First-principles data

When the (010) surface of Y6PdCu5 (Cmmm) (21.8 Å film) is calculated with DFT (PBEsol), the density of states within about 0.2 eV of the Fermi level is 0.729 states/eV per atom.
We ran OFR2 on SrPdZnSn₂ (100) (P4/nmm) (film thickness 4.5 Å) and found that its density of states within about 0.2 eV of the Fermi level is 0.587 states/eV per atom.
When a two-dimensional structure of Sb₃Se₄ (R3̄m) (2-layer) is calculated with HSE12s, the density of states within about 0.2 eV of the Fermi level is 0.361 states/eV per atom.
We ran DFT (r2SCAN) on the (100) surface of La2ScTe2S2 (I4/mmm) (4.8 Å film) and found that its density of states within about 0.2 eV of the Fermi level is 0.758 states/eV per atom.
We ran DFT (r2SCAN) on TaMo₂ (110) (P4/mmm) (film thickness 4.5 Å) and found that its density of states within about 0.2 eV of the Fermi level is 1.141 states/eV per atom.
When the (11-20) surface of PtAu3 (R-3m) (5.7 Å film) is calculated with DFT (LDA), the density of states within about 0.2 eV of the Fermi level is 0.490 states/eV per atom.
We ran hybrid DFT (HSE06) on LaRuIn₄ (001) (Pmma) (film thickness 22.2 Å) and found that its density of states within about 0.2 eV of the Fermi level is 0.392 states/eV per atom.
We ran DFT (r2SCAN) on a (110) slab of Ba₃Ca (ca. 14 Å thick) and found that its density of states within about 0.2 eV of the Fermi level is 1.592 states/eV per atom.